First-principles data

When a Ga vacancy near the interface of SiO2 on the polar faces of Al0.25Ga0.75N (1.2 Å into the Al0.25Ga0.75N from interface 2, the N face, (000-1), of Al0.25Ga0.75N against SiO2, at a site bonded to 4 N) is calculated with HSE06 hybrid DFT (remark: one site in one model; a metastable level; includes a wider rearrangement of the stack; not converged with the cell's size; this method missed its lab check; includes rebonding), the ET,vert(+1→0) − EV(Al0.25Ga0.75N) is 3.68 eV, the reorganisation energy released in charge state 0 after vertical charge transition from +1 is 1.66 eV, the ET,vert(0→+1) − EV(Al0.25Ga0.75N) is 0.95 eV, the reorganisation energy released in charge state +1 after vertical charge transition from 0 is 1.07 eV and the ΔQ (+1/0) is 8.5 amu^½ Å. We ran HSE06 hybrid DFT on interstitial oxygen close to the interface between Al2O3 and Al0.25Ga0.75N(0001) (4.8 Å into the Al0.25Ga0.75N from interface 1, the Ga face, (0001), of Al0.25Ga0.75N against Al2O3, bonded to 2 Al + 2 Ga at charge +2, bonded to 3 Al at charge -2) (remark: one site in one model; a metastable level; includes a wider rearrangement of the stack; the defect moves or rebonds away from this site; this method missed its lab check; includes rebonding) and found that its ET,vert(-1→0) − EV(Al0.25Ga0.75N) is 0.78 eV, its reorganisation energy released in charge state 0 after vertical charge transition from -1 is 2.89 eV and its ΔQ (0/-1) is 5.0 amu^½ Å.